According to r²SCAN+rVV10, a Cl atom (bonded to Al; accepting 2 H bonds from N) of intact adsorbed AlMe2Cl on amorphous Si3N4 (NH2: 4.3 nm⁻², NH: 4.3 nm⁻²) (adsorption density 0.86 nm⁻²) (remark: one small patch, and a learned potential made the glass; the surface is metastable, as it has a lower form) has a bond length d(Cl-Al) of 2.22 Å, a shortest H-bond length H···A (accepted from N) of 2.34 Å and a vertical distance above the highest heavy atom of the adsorbate-free surface of 0.8 Å.
At the r²SCAN+rVV10 level, a Cl atom (bonded to Al; one of 3 alike) of intact adsorbed AlCl3 on low-cristobalite SiO2(101) with surface fluorine at an areal density of 4.9 nm⁻² (adsorption density 0.61 nm⁻²) shows a bond length d(Cl-Al) of 2.09 Å and a vertical distance above the highest heavy atom of the adsorbate-free surface of 1.4 Å.
According to r²SCAN+rVV10, a Cl atom (bonded to Al and 2 Ni of the surface) of reacted SOCl2 (split into OS (on Al and Ni) and 2 × Cl (on Al and Ni)) on clean NiAl(110) (adsorption density 1.08 nm⁻²) (remark: other products may be lower) has a Cl–Al bond length to the surface of 2.32 Å, a shortest Cl–Ni_surf bond distance of 2.45 Å, a maximum bond length r_max(Cl–Ni_surf) of 2.47 Å and a vertical distance above the highest heavy atom of the adsorbate-free surface of 1.7 Å.
According to r²SCAN+rVV10, a Cl atom (bonded to Al, and to Ir of the surface) of intact adsorbed AlMe2Cl on 0.25 ML O(fcc)/Ir(111)-(2×2) (adsorption density 0.98 nm⁻²) (remark: at best metastable, as a reacted form is lower) has a bond length d(Cl-Al) of 2.35 Å, a Cl–Ir bond length to the surface of 2.42 Å and a vertical distance above the highest heavy atom of the adsorbate-free surface of 1.2 Å.
At the r²SCAN+rVV10 level, a Cl atom (bonded to Al, and to Mg of the surface; one of 2 alike) of intact adsorbed AlCl3 on clean MgO(100) (adsorption density 0.71 nm⁻²) shows a bond length d(Cl-Al) of 2.15 Å, a Cl–Mg bond length to the surface of 2.67 Å and a vertical distance above the highest heavy atom of the adsorbate-free surface of 2.7 Å.